We ran PBEsol on Al2AsInP2 in No. 156 (+4.5% biaxial strain in the (10-10) plane) (remark: without LO-TO splitting) and found that its highest zone-center phonon is 389 cm⁻¹.

Experiment gives In0.6Ga0.4As (alloy, F-43m) an electron mass of 0.038 m_e (300 K, n-type, n = 1e18 to 1e19 cm-3, infrared reflectivity). When ordered In0.6Ga0.4As in No. 44 is calculated with HSE06, the electron effective mass is 0.03 electron masses.

When B2C2Sr in No. 127 is calculated with MACE-MPA-0 (machine-learned potential), the bulk modulus is 139 GPa.

When Ba3Sn2S7 in I4/mmm is calculated with TASK, the density of states within about 0.4 eV of the Fermi level is 0.290 states/eV per atom.

We ran PBEsol on LiInAs in P-3m1 (remark: without LO-TO splitting) and found that its highest zone-center phonon is 331 cm⁻¹.

We ran AM05 on C4Cd3N8Zn in No. 166 and found that its theoretical band gap is 2.15 eV.

We ran PBEsol+SOC on Hg3Se2Te in No. 5 (remark: doubtful: the gap is so narrow that the bands may be inverted) and found that its electron effective mass is 0.45 electron masses.

When Nb2CrMn in Fm-3m (+2% uniaxial strain along [001]) is calculated with SCAN+rVV10, the density of states within about 0.2 eV of the Fermi level is 0.826 states/eV per atom, the mean Fermi velocity is 4.102 10⁵ m/s, the energy relative to the unstrained cell is 5.876 meV/atom and the uniaxial stress, positive in tension is 6.777 GPa.

We ran PBEsol on Be3CdS3Se in No. 25 (-1.5% uniaxial strain along [100]) (remark: without LO-TO splitting) and found that its highest zone-center phonon is 618 cm⁻¹.

We ran PBEsol on IrLaP2Pt in No. 119 and found that its density is 11.26 g/cm³, its mean distance to the nearest neighbour is 2.562 Å, its lattice constant a is 3.926 Å, its lattice constant c is 11.26 Å and its mean distance from the Pt site to its 4 nearest neighbours is 2.426 Å.

When AlAs4Ga2In in No. 25 (+0.8% biaxial strain in the (001) plane) is calculated with PET-OMAD-S (machine-learned potential) (remark: without LO-TO splitting), the highest zone-center phonon is 355 cm⁻¹.

When CdSnS2 in P4/mmm is calculated with r2SCAN+rVV10, the density of states within about 0.4 eV of the Fermi level is 0.147 states/eV per atom and the highest zone-centre vibration of the computed cell is 247.9 cm⁻¹.